DFT results

LAK run on AsB2Sb [P-4m2] finished: mean atomic volume = 16 Å³/atom
GGA-PBEsol run on CHfW [P3m1] finished: Debye temperature from elastic wave velocities = 383.5 K